Computed values

* WRhPtNi (I-4m2), Zn substituting for Pt, 1 in 8: OFR2 (remark: doubtful: it includes the strain energy of another functional's geometry) substitution energy 0.9 eV
* tetragonal NbMn4P2 (001) (P4_2/mnm, tetragonal), 7.2-Å-thick slab: r²SCAN+rVV10 density of states within about 0.4 eV of the Fermi energy 1.028 states/eV per atom
* B2 PdAl (Pm-3m), Nb substituting for Al, 1 in 16: MACE-MPA-0 (machine-learned potential) substitution energy 2.0 eV
* orthorhombic MgGeSbAs (I2_12_12_1, orthorhombic): LAK (remark: doubtful: it includes the strain energy of another functional's geometry) E_form -0.2 eV per atom
* tetragonal Cd2HgS2Se (I-4m2, tetragonal), bromine substituting for sulfur (Br(S)), 1-in-10 replacement: r²SCAN cell parameter a 4.279 Å, unit-cell parameter c 18.09 Å, mean distance between the dopant and its 4 nearest neighbours 2.975 Å, volumetric strain based on volume per atom 3.009 %
* monoclinic BaV3O8 (P2_1/m, monoclinic), gallium substituting for vanadium (Ga(V)) (site 3 of 3), 1-in-12 replacement: HSE12 (remark: doubtful) calculated largest energy gap near the Fermi level 2.355 eV
* cubic Zr4Co7Ge6 (Im-3m, cubic), cadmium substituting for zirconium (Cd(Zr)), 1-in-8 replacement: r²SCAN cell parameter a 7.827 Å, mean distance between the dopant and its 12 nearest neighbours 2.797 Å, volumetric strain based on volume per atom 0.062 %
* SrMgAg, (100) slab, roughly 9 angstroms thick, using the ordered phase's crystallographic axes, outermost silver atoms replaced by cadmium: GGA-PBEsol calculated band-gap energy 0.0 eV
* tetragonal FeBi2 (I4/mcm, tetragonal): GGA-PBEsol (remark: without LO-TO splitting) top zone-centre optical mode 127 1/cm
* monoclinic La6CuSe5 (010) (C2/m, monoclinic), 19.1-Å-thick slab: GGA-PBEsol surface energy per unit area 1.0 J m-2
* orthorhombic GeSi8C (Imm2, orthorhombic), arsenic substituting for silicon (As(Si)) (site 5 of 8), 1-in-40 replacement: r²SCAN density of states within about 0.4 eV of the Fermi energy 0.128 states/eV per atom
* orthorhombic La5Ir2Sn (Fmmm, orthorhombic), bismuth substituting for tin (Bi(Sn)), 1-in-4 replacement: r²SCAN density of states within about 0.4 eV of the Fermi energy 0.900 states/eV per atom
* Y7LuAsP3Te4 (C2/m), far pair: r²SCAN (remark: doubtful: the cell, or its vacuum, may be too small for this result) E(pair) − E(isolated defects) 0.022 eV
* trigonal CoNi2Ga6 (10-10) (P-3m1, trigonal), 10.4-Å-thick slab: HSE density of states within about 0.2 eV of the Fermi energy 0.386 states/eV per atom
* rhombohedral Cr2GaN (11-20) (R3m, rhombohedral), 5.7-Å-thick slab: GGA-PBEsol surface energy per unit area 1.9 J m-2
* D019 Fe3Sn, chromium substituting for iron (Cr(Fe)), 1-in-18 replacement: r²SCAN+rVV10 density of states within about 0.4 eV of the Fermi energy 0.595 states/eV per atom, spin polarization near the Fermi level -24.45 %, total magnetization of the cell 46.95 μ_B, largest local magnetic moment (spin contribution) 2.786 μ_B
* Na2BaSrB2O6 (Cm): GGA-PBEsol E_form -2.6 eV per atom
* orthorhombic LaGaSe2 (001) (Cmcm, orthorhombic), 8.4-Å-thick slab: PET-MAD-S 1.6 (machine-learned potential) surface energy per unit area 1.0 J m-2
* cubic Ti6PtAu (Pm-3, cubic), palladium substituting for gold (Pd(Au)), 1-in-4 replacement: optB88-vdW density of states within about 0.4 eV of the Fermi energy 1.225 states/eV per atom
* AgSn4 (P4/nbm), (101) surface, 6.6 Å film: GGA-PBEsol (remark: doubtful) density of states within about 0.2 eV of the Fermi energy 0.384 states/eV per atom
* trigonal AlNbCN (11-20) (P3m1, trigonal), 8.1-Å-thick slab: HSE density of states within about 0.2 eV of the Fermi energy 0.148 states/eV per atom
* trigonal Ba3Ru2NiO9 (P-3m1, trigonal), neutral barium monovacancy (V(Ba)) (site 1 of 2), 30 atoms per supercell: GGA-PBEsol (remark: not the ground state) density of states within about 0.4 eV of the Fermi energy 0.667 states/eV per atom, spin polarization near the Fermi level -3.94 %, total magnetization of the cell 0.372 μ_B, largest local magnetic moment (spin contribution) 0.227 μ_B
* TaNbZn6 (Pmm2): r²SCAN density of states within about 0.4 eV of the Fermi energy 0.513 states/eV per atom, mixing energy relative to TaZn3 and NbZn3 in the P-6m2 structure 1.980 meV/atom
* tetragonal Nb4WMo5 (P4/mmm, tetragonal): r²SCAN+SOC density of states within about 0.2 eV of the Fermi energy 0.569 states/eV per atom
* cubic V3Al2C (P4_132, cubic), nitrogen substituting for carbon (N(C)), 1-in-4 replacement: PET-OMAD-S (machine-learned potential) substitution energy -1.7 eV
* hexagonal germanium dioxide, rhodium substituting for germanium (Rh(Ge)), 16.7% Rh-doped: HSE12 calculated largest energy gap near the Fermi level 3.176 eV, calculated gap between the highest occupied and lowest unoccupied levels 3.176 eV, total magnetization of the cell 1 μ_B, largest local magnetic moment (spin contribution) 0.661 μ_B; vs measured: undoped GeO2 (hexagonal, quartz type, P3121): band gap = 6.6 eV
* orthorhombic TaNiP (Pnma, orthorhombic), neutral interstitial boron (B(i)), vs. pure elements, 24 atoms/cell: HSE (remark: doubtful: it includes the strain energy of another functional's geometry) defect formation enthalpy ΔH_f 3.5 eV
* monoclinic KNa3Ag2SbBi (Pm, monoclinic): GGA-PBEsol CBM effective mass 0.23 m0
* tetragonal TiCo4Al5 (P4/mmm, tetragonal), neutral titanium monovacancy (V(Ti)), vs. pure elements, 40 atoms/cell: GGA-PBEsol defect formation enthalpy ΔH_f 2.2 eV
* KNa2P, (110) slab, roughly 8 angstroms thick, using the ordered phase's crystallographic axes, outermost sodium atoms replaced by silver: LDA vacuum work function 3.3 eV
* tetragonal IrRh2Zn (100) (I-4m2, tetragonal), 5.7-Å-thick slab: r²SCAN density of states within about 0.2 eV of the Fermi energy 1.099 states/eV per atom
* tetragonal VRh6Ga (P4/mmm, tetragonal), iridium substituting for rhodium (Ir(Rh)) (next to 8 Rh and 4 V), 1-in-24 replacement: HSE density of states within about 0.4 eV of the Fermi energy 0.514 states/eV per atom